Relaxed structures from a DFT study of Cd on In's site next to S on P's site in InP (F-43m)

They can include metastable forms and reference structures, such as a clean host or a free molecule. Learned potentials proposed many of the starting structures, and made any amorphous part.

A periodic cell (CdIn127P127S), relaxed in HSE06:
256
Lattice="-11.8044 11.8044 11.8044 11.8044 -11.8044 11.8044 11.8044 11.8044 -11.8044" pbc="T T T"
In 8.811 11.773 -8.811
P 7.382 7.38 -7.382
P 13.282 7.366 -7.367
P 10.347 10.33 -7.39
P 7.372 13.294 -7.372
In 5.905 5.905 -5.905
In 8.856 8.858 -5.909
In 5.897 11.802 -5.897
P 7.38 4.429 -4.429
P 13.281 4.422 -4.421
P 4.429 7.381 -4.429
P 10.33 7.382 -4.432
P 7.381 10.33 -4.429
P 4.426 13.282 -4.426
In 2.955 5.9 -2.955
In 8.854 5.906 -2.955
In 14.757 5.901 -2.951
In 5.904 8.854 -2.952
In 11.805 8.853 -2.952
In 2.95 11.804 -2.95
In 11.802 2.949 -2.949
In 17.714 2.949 -2.947
In 8.852 11.803 -2.946
In 5.899 14.757 -2.946
In 2.944 17.717 -2.944
P 1.476 1.497 -1.476
P 7.375 1.476 -1.476
P 13.279 1.473 -1.475
P 4.438 4.438 -1.477
P 10.328 4.428 -1.477
P 16.234 4.423 -1.474
P 1.477 7.376 -1.477
P 7.383 7.383 -1.477
P 13.281 7.377 -1.476
P 4.427 10.329 -1.476
P 10.331 10.329 -1.475
P 1.476 13.282 -1.476
P 7.377 13.28 -1.474
P 4.424 16.235 -1.476
P 1.473 19.195 -1.473
In 11.802 -0.001 -0.001
In 17.7 0.001 0.001
In 2.961 2.937 -0.03
In 8.851 2.951 -0.002
In 14.75 2.953 -0.001
In -0.001 5.909 0.001
In 5.909 5.906 -0.002
In 11.802 5.903 -0.001
In 2.951 8.853 -0.001
In 8.855 8.855 0.002
In 0.001 11.807 -0.001
In 5.901 11.804 0.002
In 2.951 14.759 0.001
In 0.003 17.713 -0.003
P 1.476 -1.476 1.496
P 7.375 -1.476 1.476
P 13.279 -1.475 1.473
S -1.519 1.519 1.519
P 4.425 1.475 1.475
P 10.327 1.474 1.474
P 16.226 1.475 1.475
P 1.474 4.414 1.458
P 7.378 4.427 1.475
P 13.278 4.428 1.476
P -1.475 7.383 1.475
P 4.422 7.373 1.474
P 10.329 7.378 1.477
P 1.475 10.33 1.473
P 7.376 10.327 1.477
P -1.474 13.282 1.474
P 4.426 13.281 1.475
P 1.476 16.234 1.476
P -1.475 19.184 1.475
In 11.802 -2.949 2.949
In 17.714 -2.947 2.948
In 2.961 -0.03 2.937
In 5.901 2.946 2.946
In 11.802 2.949 2.949
In 2.947 5.895 2.948
In -2.949 11.807 2.949
In 2.949 11.807 2.949
In -2.946 17.707 2.946
In 0.03 20.648 2.937
In 5.902 -2.955 2.953
In 8.851 -0.002 2.95
In 14.75 -0.001 2.953
In 0.031 2.994 2.993
In 17.689 2.952 2.952
In -2.952 5.92 2.952
In 8.853 5.901 2.951
In 14.75 5.906 2.953
In 5.899 8.85 2.951
In 0.001 8.859 2.953
In 11.804 8.854 2.954
In 8.854 11.802 2.954
In 0.002 14.758 2.951
In 5.904 14.755 2.951
In 2.955 17.707 2.953
P 7.38 -4.429 4.429
P 13.281 -4.421 4.422
P 4.438 -1.477 4.438
P 10.328 -1.477 4.428
P 16.233 -1.474 4.423
P 1.474 1.458 4.414
P 7.378 1.476 4.426
P 13.278 1.476 4.427
P -1.49 4.432 4.432
P 4.424 4.423 4.422
P 10.329 4.425 4.425
P 16.227 4.43 4.43
P -4.43 7.382 4.43
P 1.474 7.375 4.423
P 7.375 7.375 4.424
P 13.28 7.38 4.43
P -1.476 10.331 4.427
P 4.421 10.328 4.422
P 10.329 10.328 4.429
P -4.425 13.279 4.425
P 1.477 13.281 4.428
P 7.378 13.28 4.426
P -1.475 16.23 4.427
P 4.429 16.229 4.429
In 5.905 -5.905 5.904
In 2.955 -2.955 5.899
In 8.854 -2.954 5.906
In 14.757 -2.951 5.901
In -0.001 0.001 5.909
In 5.909 -0.001 5.906
In 11.802 0 5.903
In 2.947 2.949 5.895
In -2.952 2.952 5.919
In 8.853 2.951 5.901
In 14.75 2.953 5.906
In -5.907 5.907 5.907
In 0.002 5.907 5.907
In 5.9 5.9 5.9
In 11.802 5.902 5.902
In 8.852 8.849 5.902
In -2.953 8.858 5.906
In 2.951 8.852 5.901
In -5.902 11.806 5.902
In 0.001 11.807 5.903
In 5.898 11.803 5.895
In -2.951 14.755 5.901
In 2.955 14.755 5.906
In 0.002 17.699 5.906
P 7.382 -7.382 7.38
P 13.282 -7.366 7.366
P 4.429 -4.429 7.38
P 10.33 -4.432 7.382
P 1.477 -1.477 7.375
P 7.383 -1.476 7.383
P 13.281 -1.476 7.377
P -1.475 1.475 7.383
P 4.422 1.474 7.373
P 10.329 1.477 7.378
P -4.43 4.43 7.382
P 1.474 4.423 7.375
P 7.375 4.424 7.375
P 13.28 4.43 7.38
P -7.381 7.381 7.381
P -1.478 7.378 7.378
P 4.424 7.375 7.375
P 10.328 7.374 7.374
P -4.43 10.329 7.38
P 1.476 10.328 7.377
P 7.367 10.327 7.366
P -7.374 13.28 7.374
P -1.477 13.279 7.378
P 4.432 13.278 7.382
In 5.899 2.951 8.85
In 8.852 5.902 8.849
In 5.905 8.849 8.849
In 8.867 11.775 8.843
In -5.902 14.757 8.849
In 8.856 -5.909 8.857
In 5.904 -2.952 8.854
In 11.805 -2.952 8.853
In 2.951 -0.001 8.852
In 8.856 0.002 8.855
In 0.001 2.953 8.858
In 11.804 2.954 8.854
In -2.953 5.906 8.858
In 2.951 5.901 8.852
In -5.912 8.861 8.861
In 0 8.854 8.854
In 11.779 8.866 8.866
In -8.866 11.829 8.866
In -2.954 11.805 8.854
In 2.952 11.803 8.853
P 10.347 -7.39 10.33
P 7.381 -4.429 10.33
P 4.427 -1.476 10.328
P 10.331 -1.475 10.329
P 1.475 1.473 10.329
P 7.376 1.477 10.327
P -1.476 4.428 10.33
P 4.421 4.422 10.328
P 10.329 4.429 10.328
P -4.43 7.38 10.329
P 1.476 7.377 10.328
P 7.367 7.366 10.327
P -7.39 10.332 10.332
P -1.478 10.328 10.328
P 4.429 10.327 10.327
P 10.308 10.328 10.328
P 7.39 13.262 10.33
In 8.811 -8.81 11.773
In 5.897 -5.897 11.802
In 2.95 -2.95 11.804
In 8.852 -2.946 11.803
In 0.001 -0.001 11.807
In 5.901 0.002 11.804
In -2.949 2.95 11.807
In 2.949 2.949 11.806
In 8.854 2.954 11.802
In -5.902 5.902 11.806
In 0 5.903 11.806
In 5.898 5.895 11.803
In 8.867 8.843 11.774
In -8.866 8.866 11.829
In -2.954 8.854 11.805
In 2.952 8.853 11.803
Cd -11.751 11.751 11.751
In -5.909 11.802 11.802
P 7.372 -7.372 13.294
P 4.426 -4.426 13.282
P 1.476 -1.476 13.282
P 7.377 -1.474 13.28
P -1.474 1.474 13.282
P 4.426 1.475 13.281
P -4.425 4.425 13.279
P 1.477 4.428 13.281
P 7.378 4.426 13.28
P -7.374 7.374 13.28
P -1.477 7.378 13.279
P 4.432 7.382 13.278
P 7.39 10.33 13.262
In 5.899 -2.946 14.757
In 2.951 0.001 14.759
In 0.002 2.951 14.758
In 5.904 2.951 14.755
In -2.951 5.901 14.755
In 2.955 5.906 14.755
P 4.424 -1.476 16.234
P 1.476 1.476 16.233
P -1.475 4.427 16.23
P 4.429 4.429 16.228
In 2.944 -2.944 17.717
In 0.003 -0.003 17.713
In -2.946 2.946 17.707
In 2.955 2.953 17.706
In 0.002 5.906 17.699
P 1.473 -1.473 19.194
P -1.475 1.475 19.183
In 0.03 2.937 20.648

A periodic cell (CdIn127P127S), relaxed in DD-r2SCAN (10.3% exact exchange):
256
Lattice="-11.784 11.784 11.784 11.784 -11.784 11.784 11.784 11.784 -11.784" pbc="T T T"
In 8.795 11.752 -8.796
P 7.369 7.367 -7.369
P 13.258 7.353 -7.354
P 10.329 10.312 -7.377
P 7.36 13.271 -7.36
In 5.894 5.894 -5.894
In 8.84 8.842 -5.899
In 5.887 11.781 -5.887
P 7.367 4.421 -4.422
P 13.258 4.414 -4.413
P 4.421 7.368 -4.421
P 10.312 7.369 -4.424
P 7.368 10.312 -4.422
P 4.418 13.259 -4.419
In 2.95 5.889 -2.95
In 11.781 2.943 -2.944
In 17.683 2.943 -2.941
In 8.838 5.895 -2.949
In 14.731 5.89 -2.945
In 5.893 8.838 -2.947
In 11.785 8.838 -2.947
In 2.945 11.784 -2.945
In 8.836 11.783 -2.941
In 5.888 14.732 -2.941
In 2.938 17.686 -2.938
P 1.471 1.493 -1.472
P 7.362 1.473 -1.474
P 13.256 1.47 -1.473
P 4.43 4.43 -1.474
P 10.309 4.421 -1.474
P 16.205 4.415 -1.471
P 1.475 7.363 -1.475
P 7.37 7.37 -1.474
P 13.257 7.364 -1.473
P 4.42 10.311 -1.474
P 10.313 10.311 -1.472
P 1.474 13.259 -1.474
P 7.364 13.257 -1.471
P 4.416 16.207 -1.473
P 1.47 19.162 -1.47
In 11.781 -0.001 -0.001
In 17.669 0.001 0.001
In 2.955 2.932 -0.03
In 8.835 2.945 -0.002
In 14.724 2.947 -0.001
In -0.001 5.899 0.001
In 5.899 5.896 -0.001
In 11.781 5.893 0
In 2.946 8.837 -0.001
In 8.84 8.84 0.002
In 0 11.787 -0.001
In 5.891 11.783 0.002
In 2.945 14.733 0.001
In 0.002 17.682 -0.003
P 1.471 -1.472 1.494
P 7.362 -1.474 1.473
P 13.256 -1.473 1.471
S -1.515 1.514 1.515
P 4.417 1.472 1.473
P 10.309 1.472 1.472
P 16.197 1.472 1.473
P 1.471 4.406 1.455
P 7.365 4.419 1.473
P 13.255 4.42 1.474
P -1.473 7.37 1.473
P 4.414 7.36 1.472
P 10.311 7.365 1.474
P 1.472 10.312 1.471
P 7.363 10.309 1.474
P -1.472 13.259 1.472
P 4.418 13.258 1.473
P 1.473 16.205 1.473
P -1.473 19.15 1.473
In 11.781 -2.944 2.944
In 17.683 -2.942 2.943
In 2.955 -0.03 2.932
In 8.835 -0.003 2.946
In 14.724 -0.001 2.948
In 5.891 2.941 2.941
In 11.781 2.944 2.945
In 17.659 2.947 2.947
In -2.948 5.909 2.947
In 2.941 5.884 2.943
In 8.838 5.89 2.946
In 14.725 5.895 2.948
In 0.001 8.843 2.948
In 5.888 8.834 2.946
In 11.783 8.838 2.949
In -2.945 11.787 2.945
In 2.944 11.786 2.944
In 8.838 11.781 2.949
In 0.002 14.732 2.946
In 5.893 14.73 2.946
In -2.941 17.676 2.941
In 2.95 17.676 2.948
In 0.029 20.612 2.932
In 0.031 2.988 2.988
P 7.367 -4.422 4.422
P 13.258 -4.414 4.414
P 4.43 -1.475 4.43
P 10.309 -1.475 4.421
P 16.205 -1.472 4.416
P 1.471 1.455 4.407
P 7.365 1.473 4.419
P 13.255 1.473 4.42
P -1.488 4.424 4.424
P 4.416 4.415 4.415
P 10.311 4.418 4.418
P 16.199 4.422 4.423
P -4.423 7.369 4.423
P 1.471 7.362 4.416
P 7.362 7.362 4.417
P 13.257 7.367 4.423
P -1.474 10.312 4.42
P 4.413 10.31 4.414
P 10.31 10.31 4.422
P -4.418 13.256 4.418
P 1.474 13.258 4.421
P 7.365 13.257 4.418
P -1.473 16.202 4.419
P 4.421 16.2 4.422
In 5.894 -5.895 5.894
In 2.95 -2.95 5.889
In 8.838 -2.95 5.896
In 14.731 -2.946 5.89
In -0.001 0.001 5.899
In 5.899 -0.002 5.896
In 11.781 -0.001 5.893
In -2.948 2.947 5.909
In 2.941 2.943 5.885
In 8.838 2.946 5.891
In 14.725 2.948 5.896
In -5.897 5.896 5.897
In 0.002 5.897 5.897
In 5.889 5.889 5.89
In 11.782 5.892 5.892
In -2.948 8.843 5.896
In 2.945 8.836 5.89
In 8.836 8.834 5.892
In -5.893 11.786 5.892
In 0 11.786 5.893
In 5.887 11.782 5.885
In -2.946 14.73 5.891
In 2.949 14.729 5.896
In 0.001 17.668 5.896
P 7.369 -7.369 7.368
P 13.258 -7.354 7.353
P 4.421 -4.422 7.368
P 10.312 -4.424 7.369
P 1.475 -1.475 7.363
P 7.37 -1.474 7.371
P 13.257 -1.473 7.364
P -1.473 1.472 7.371
P 4.414 1.471 7.36
P 10.311 1.474 7.366
P -4.423 4.422 7.369
P 1.471 4.415 7.362
P 7.362 4.416 7.362
P 13.257 4.423 7.368
P -7.368 7.368 7.368
P -1.475 7.365 7.365
P 4.416 7.362 7.363
P 10.311 7.362 7.362
P -4.423 10.311 7.368
P 1.473 10.31 7.364
P 7.353 10.309 7.353
P -7.363 13.257 7.362
P -1.475 13.256 7.366
P 4.424 13.255 7.369
In 8.84 -5.9 8.843
In 5.893 -2.948 8.839
In 11.785 -2.947 8.838
In 2.946 -0.001 8.837
In 8.84 0.002 8.84
In 0.001 2.947 8.843
In 5.888 2.945 8.835
In 11.783 2.949 8.839
In -2.948 5.895 8.843
In 2.945 5.89 8.837
In 8.836 5.892 8.834
In -5.903 8.845 8.846
In 0 8.839 8.839
In 5.894 8.834 8.834
In -2.95 11.785 8.839
In 2.946 11.783 8.838
In 8.852 11.754 8.828
In -5.893 14.731 8.834
In 11.759 8.852 8.852
In -8.852 11.809 8.852
P 10.329 -7.378 10.313
P 7.368 -4.422 10.313
P 4.42 -1.474 10.311
P 10.313 -1.472 10.311
P 1.472 1.47 10.312
P 7.363 1.474 10.31
P -1.474 4.42 10.313
P 4.413 4.414 10.31
P 10.31 4.421 10.31
P -4.423 7.367 10.311
P 1.473 7.364 10.31
P 7.353 7.353 10.31
P -7.378 10.314 10.314
P -1.475 10.31 10.31
P 4.421 10.309 10.309
P 10.29 10.312 10.312
P 7.377 13.239 10.313
Cd -11.733 11.732 11.732
In 8.795 -8.796 11.752
In 5.887 -5.887 11.782
In 2.945 -2.945 11.784
In 8.836 -2.941 11.783
In 0 -0.001 11.787
In 5.891 0.002 11.784
In -2.945 2.944 11.787
In 2.944 2.943 11.786
In 8.838 2.948 11.782
In -5.893 5.892 11.786
In 0 5.893 11.786
In 5.887 5.884 11.783
In -2.95 8.838 11.785
In 2.946 8.838 11.783
In 8.852 8.828 11.754
In -8.853 8.852 11.809
In -5.899 11.781 11.781
P 7.377 10.312 13.239
P 7.36 -7.36 13.272
P 4.418 -4.419 13.259
P 1.474 -1.474 13.259
P 7.364 -1.472 13.258
P -1.472 1.472 13.259
P 4.418 1.472 13.258
P -4.418 4.418 13.256
P 1.474 4.421 13.258
P 7.365 4.418 13.257
P -7.363 7.362 13.257
P -1.475 7.365 13.257
P 4.424 7.369 13.256
In 5.888 -2.941 14.732
In 2.945 0 14.733
In 0.002 2.945 14.733
In 5.893 2.946 14.73
In -2.946 5.89 14.73
In 2.949 5.895 14.73
In -5.893 8.834 14.732
P 4.416 -1.473 16.207
P 1.473 1.473 16.206
P -1.473 4.419 16.202
P 4.421 4.421 16.201
In 2.938 -2.939 17.687
In 0.002 -0.003 17.683
In -2.941 2.941 17.677
In 2.95 2.947 17.676
In 0.001 5.896 17.669
P 1.47 -1.47 19.162
P -1.473 1.472 19.151
In 0.029 2.932 20.612

A periodic cell (CdIn127P127S), relaxed in r2SCAN:
256
Lattice="-11.8135 11.8135 11.8135 11.8135 -11.8135 11.8135 11.8135 11.8135 -11.8135" pbc="T T T"
In 8.818 11.781 -8.818
P 7.387 7.386 -7.388
P 13.291 7.372 -7.372
P 10.355 10.338 -7.396
P 7.378 13.305 -7.379
In 5.909 5.909 -5.909
In 8.863 8.865 -5.914
In 5.902 11.811 -5.902
P 7.385 4.432 -4.433
P 13.291 4.425 -4.424
P 4.432 7.386 -4.432
P 10.338 7.388 -4.435
P 7.386 10.338 -4.433
P 4.429 13.292 -4.43
In 11.811 2.951 -2.951
In 2.957 5.904 -2.957
In 8.86 5.91 -2.957
In 14.768 5.905 -2.953
In 5.908 8.86 -2.955
In 11.814 8.86 -2.954
In 2.952 11.813 -2.952
In 17.728 2.95 -2.949
In 8.858 11.812 -2.948
In 5.903 14.769 -2.948
In 2.945 17.731 -2.946
P 1.473 1.495 -1.474
P 7.38 1.477 -1.477
P 13.289 1.474 -1.476
P 4.441 4.441 -1.478
P 10.335 4.432 -1.478
P 16.246 4.426 -1.475
P 1.478 7.381 -1.479
P 7.388 7.389 -1.478
P 13.291 7.382 -1.477
P 4.431 10.336 -1.477
P 10.339 10.337 -1.476
P 1.477 13.292 -1.478
P 7.382 13.291 -1.475
P 4.427 16.247 -1.477
P 1.473 19.21 -1.474
In 11.81 -0.001 -0.001
In 17.713 0.001 0.001
In 2.962 2.939 -0.03
In 8.857 2.953 -0.002
In 14.761 2.955 -0.001
In -0.001 5.913 0.001
In 5.914 5.911 -0.002
In 11.811 5.907 0
In 2.953 8.859 -0.001
In 8.862 8.862 0.002
In 0 11.816 -0.001
In 5.905 11.813 0.002
In 2.953 14.77 0.001
In 0.002 17.727 -0.003
P 1.473 -1.474 1.496
P 7.38 -1.478 1.477
P 13.289 -1.477 1.474
S -1.516 1.515 1.515
P 4.428 1.476 1.476
P 10.334 1.475 1.475
P 16.237 1.476 1.476
P 1.475 4.417 1.458
P 7.384 4.43 1.477
P 13.288 4.431 1.477
P -1.477 7.389 1.476
P 4.425 7.378 1.475
P 10.337 7.384 1.478
P 1.476 10.337 1.474
P 7.381 10.335 1.478
P -1.476 13.292 1.475
P 4.429 13.291 1.476
P 1.477 16.246 1.477
P -1.477 19.198 1.476
In 2.962 -0.03 2.939
In 5.906 2.948 2.948
In -2.949 17.721 2.948
In 0.03 20.664 2.939
In 11.811 -2.952 2.951
In 17.728 -2.949 2.951
In 8.857 -0.003 2.953
In 14.761 -0.001 2.955
In 0.031 2.995 2.995
In 11.81 2.952 2.952
In 17.703 2.954 2.955
In -2.955 5.924 2.955
In 2.948 5.899 2.951
In 8.86 5.905 2.953
In 14.761 5.91 2.955
In 0.001 8.865 2.955
In 5.903 8.856 2.953
In 11.812 8.86 2.957
In -2.952 11.816 2.952
In 2.951 11.816 2.951
In 8.86 11.811 2.956
In 0.002 14.769 2.953
In 5.908 14.767 2.953
In 2.957 17.72 2.955
P 7.385 -4.433 4.433
P 13.291 -4.425 4.425
P 4.441 -1.478 4.441
P 10.335 -1.479 4.432
P 16.246 -1.475 4.427
P 1.475 1.458 4.417
P 7.384 1.476 4.43
P 13.288 1.477 4.431
P -1.492 4.435 4.435
P 4.427 4.426 4.426
P 10.337 4.429 4.429
P 16.239 4.433 4.434
P -4.434 7.387 4.434
P 1.475 7.381 4.427
P 7.38 7.381 4.428
P 13.29 7.386 4.434
P -1.478 10.338 4.431
P 4.424 10.336 4.425
P 10.336 10.336 4.433
P -4.429 13.289 4.429
P 1.478 13.291 4.432
P 7.383 13.29 4.429
P -1.477 16.243 4.43
P 4.432 16.241 4.433
In 5.909 -5.909 5.909
In 2.957 -2.958 5.904
In 8.86 -2.957 5.911
In 14.768 -2.953 5.905
In -0.001 0.001 5.914
In 5.914 -0.002 5.911
In 11.811 -0.001 5.908
In -2.955 2.954 5.924
In 2.948 2.95 5.899
In 8.86 2.953 5.905
In 14.761 2.955 5.91
In -5.912 5.911 5.912
In 0.002 5.911 5.911
In 5.904 5.904 5.904
In 11.811 5.907 5.907
In -2.956 8.865 5.91
In 2.953 8.859 5.905
In 8.858 8.856 5.907
In -5.908 11.815 5.907
In 0 11.816 5.908
In 5.902 11.812 5.9
In -2.954 14.767 5.905
In 2.957 14.766 5.911
In 0.001 17.713 5.911
P 7.387 -7.388 7.386
P 13.291 -7.373 7.372
P 4.432 -4.433 7.386
P 10.338 -4.436 7.388
P 1.478 -1.479 7.381
P 7.388 -1.478 7.389
P 13.291 -1.477 7.383
P -1.477 1.476 7.389
P 4.425 1.475 7.378
P 10.337 1.478 7.384
P -4.434 4.433 7.388
P 1.475 4.426 7.381
P 7.38 4.428 7.381
P 13.29 4.434 7.386
P -7.387 7.386 7.387
P -1.479 7.383 7.384
P 4.427 7.381 7.381
P 10.337 7.381 7.381
P -4.434 10.336 7.386
P 1.477 10.336 7.383
P 7.372 10.335 7.372
P -7.381 13.29 7.381
P -1.478 13.289 7.384
P 4.435 13.288 7.388
In 8.863 -5.915 8.865
In 5.908 -2.955 8.861
In 11.814 -2.954 8.86
In 2.953 -0.001 8.859
In 8.862 0.002 8.862
In 0.001 2.955 8.866
In 5.903 2.953 8.857
In 11.812 2.956 8.861
In -2.956 5.91 8.865
In 2.953 5.905 8.859
In 8.858 5.907 8.856
In -5.918 8.868 8.868
In 0 8.861 8.861
In 5.909 8.856 8.856
In 11.788 8.875 8.875
In -8.875 11.839 8.875
In -2.957 11.814 8.861
In 2.954 11.812 8.86
In 8.874 11.783 8.851
In -5.908 14.768 8.856
P 10.355 -7.396 10.338
P 7.386 -4.433 10.338
P 4.431 -1.478 10.337
P 10.339 -1.476 10.337
P 1.476 1.474 10.338
P 7.381 1.478 10.335
P -1.478 4.431 10.339
P 4.424 4.425 10.336
P 10.336 4.433 10.336
P -4.434 7.386 10.337
P 1.477 7.382 10.336
P 7.372 7.372 10.335
P -7.397 10.34 10.34
P -1.479 10.336 10.336
P 4.432 10.335 10.335
P 10.318 10.34 10.34
P 7.396 13.271 10.338
In 8.818 -8.819 11.782
In 5.902 -5.902 11.811
In 2.952 -2.953 11.813
In 8.858 -2.948 11.812
In 0.001 -0.001 11.817
In 5.905 0.002 11.813
In -2.952 2.952 11.817
In 2.951 2.951 11.816
In 8.86 2.956 11.811
In -5.908 5.907 11.816
In 0 5.907 11.816
In 5.902 5.899 11.812
In -8.875 8.875 11.839
In -2.957 8.86 11.814
In 2.954 8.86 11.813
In 8.874 8.85 11.784
Cd -11.762 11.761 11.762
In -5.914 11.811 11.811
P 7.378 -7.379 13.305
P 4.43 -4.43 13.292
P 1.477 -1.478 13.292
P 7.382 -1.475 13.291
P -1.476 1.475 13.293
P 4.429 1.476 13.292
P -4.429 4.429 13.29
P 1.478 4.432 13.292
P 7.383 4.429 13.29
P -7.381 7.381 13.29
P -1.478 7.384 13.29
P 4.435 7.388 13.289
P 7.396 10.338 13.272
In 5.903 -2.948 14.769
In 2.953 0.001 14.77
In 0.002 2.953 14.77
In 5.908 2.953 14.767
In -2.954 5.905 14.767
In 2.957 5.91 14.767
In -5.907 8.856 14.768
P 4.427 -1.477 16.248
P 1.477 1.477 16.246
P -1.477 4.43 16.243
P 4.432 4.432 16.241
In 2.945 -2.946 17.731
In 0.002 -0.003 17.727
In -2.949 2.948 17.721
In 2.957 2.955 17.721
In 0.001 5.911 17.713
P 1.473 -1.474 19.21
P -1.477 1.476 19.199
In 0.03 2.939 20.664
